Calculations on substitutional Al on the Si site (site 3 of 4) in monoclinic ordered Sn0.1Si0.4Ge0.5 (Cm, no. 8) (sublattice concentration 1/12) with revPBE+D3(BJ) (remark: doubtful: it includes the strain energy of another functional's geometry) yield a substitution energy of 0.34 eV.